Calculated properties

Q: What does PBEsol give for the band of the antisymmetric N-H stretch of weakly hydrogen-bonded NH2 bonded to Hf and Si (the higher in wavenumber of 2 such; one mode per cell) at the reacting site before the step N-HfCl(NH2)2* + NH3 → N-Hf(NH2)3* + HCl (earlier: HfCl4 binds at N-H and loses Cl as HCl, then NH3 replaces the grafted group's Cl with NH2, releasing HCl (twice)) on (0001)-oriented β-Si3N4 with 6.0 NH2 and 6.0 NH surface species per nm² (in-plane cell area of 1.5 nm²) (remark: not checked against measurements)?
A: The infrared band strength per cell for out-of-plane polarisation is 10 km/mol.

Task: estimate the PBEsol result for the band of the bend of OH bonded to Si (mixed with the motion of the slab's own bonds; one mode per cell) at the reacting site after the step O-SiMe3* + SiH2Cl2 → O-SiH2Cl* + SiMe3Cl (earlier: SiMe3(NMe2) binds at O-H and loses NMe2 as HNMe2) on (101)-oriented alpha-cristobalite SiO2 with 4.9 Q3 Si-OH surface sites per nm² (in-plane cell area of 1.6 nm²) (remark: not checked against measurements; the product may have lower forms; less sure, as it couples to atoms that were held; rough, from few k-points).
Answer: infrared band strength per cell, summed over the two in-plane axes 290 km/mol

Q: What does r²SCAN+rVV10 give for the band of the Ir-O stretch of O bonded to Ir and Mo (mixed with the Mo-Cl stretch of Cl bonded to Ir and Mo; one mode per cell) at the reacting site after the step MoO2Cl2 → MoOCl2* + O* on bare Ir(111) surface (in-plane cell area of 1.0 nm²) (remark: not checked against measurements; the product may have lower forms)?
A: The infrared band strength per cell for out-of-plane polarisation is 0.1 km/mol.

Q: What does rev-vdW-DF2 give for the band of the O-H stretch of hydrogen-bonded OH bonded to two Hf (the higher in wavenumber of 2 such; one mode per cell) at the reacting site after the step O-H* + MoF6 → O-MoF5* + HF on hydroxylated m-HfO2(-111) (2.3 terminal OH and 2.3 μ-OH per nm²) (in-plane cell area of 1.3 nm²) (remark: not checked against measurements; other bonds also changed, which the equation doesn't show; the product may have lower forms)?
A: The infrared band strength per cell for out-of-plane polarisation is 68 km/mol.

Q: What does PBEsol give for the band of the scissor of BH2 bonded to two Ge (one mode per cell) at the reacting site after the step B2H6(g) → BH3* + BH3(g) (at two bonded surface atoms (bare Ge and bare Ge)) on Si(110) slab with H atoms on the remaining surface sites (in-plane cell area of 1.3 nm²) (remark: not checked against measurements; the product may have lower forms; rough, from few k-points)?
A: The infrared band strength per cell, summed over the two in-plane axes is 5.2 km/mol.

Task: estimate the rev-vdW-DF2 result for the band of the O-H stretch of OH bonded to two Zn (one mode per cell) at the reacting site before the step O-H* + WF6 → O-WF5* + HF on a-InGaZnO4 (6.9 OH/nm²) (in-plane cell area of 1.2 nm²) (remark: not checked against measurements; one small patch, and a learned potential made the glass).
Answer: infrared band strength per cell for out-of-plane polarisation 18 km/mol

Q: What does PBEsol give for the band of the rock of CH3 bonded to Al and Ru (the higher in wavenumber of 2 such; one mode per cell) at the reacting site after the step AlMe3 → AlMe2* + Me* on Ru(0001) with hcp-site O at one-quarter-monolayer coverage in a (2×2) arrangement (in-plane cell area of 1.0 nm²) (remark: not checked against measurements; the product may have lower forms)?
A: The infrared band strength per cell for out-of-plane polarisation is 0.1 km/mol.

Task: estimate the rev-vdW-DF2 result for the band of the Al-Si stretch of Si bonded to Al and three C (mixed with the motion of the slab's own bonds; 2 modes per cell) at the reacting site before the step SiMe3* → SiMe2* + Me* (earlier: SiMe3(NMe2) dissociates at its bond to NMe2) on bare Al(111) surface (in-plane cell area of 1.1 nm²) (remark: not checked against measurements).
Answer: infrared band strength per cell for out-of-plane polarisation 1.1 km/mol

Q: What does r²SCAN+rVV10 give for the band of the Al-As stretch of AsH bonded to Al and C (mixed with the motion of the slab's own bonds; one mode per cell) at the reacting site after the step AsH2C(CH3)3(g) → AsHC(CH3)3* + H* (at two bonded surface atoms (bare Al and bare As)) on bare AlAs(110) (in-plane cell area of 1.4 nm²) (remark: not checked against measurements; the product may have lower forms)?
A: The infrared band strength per cell for out-of-plane polarisation is 6.4 km/mol.

Q: What does r²SCAN+rVV10 give for the band of the antisymmetric C-H stretch of CH3 bonded to Si (6 modes per cell) at the reacting site after the step Ge-H* + SiMe3(NMe2) → Ge-SiMe3* + HNMe2 on Ge(111) with a full monolayer of H in on-top sites (in-plane cell area of 1.2 nm²) (remark: not checked against measurements; the product may have lower forms)?
A: The infrared band strength per cell for out-of-plane polarisation is 15 km/mol.

Q: What does rev-vdW-DF2 give for the band of the O-H stretch of hydrogen-bonded OH bonded to three Al (3 modes per cell) at the reacting site before the step O-H* + SiMe3(NMe2) → O-SiMe3* + HNMe2 on hydroxyl-covered α-Al2O3(1-102) with terminal OH at 4.1/nm² and bridge-bonded OH at 4.1/nm² (in-plane cell area of 1.2 nm²) (remark: not checked against measurements)?
A: The infrared band strength per cell for out-of-plane polarisation is 450 km/mol.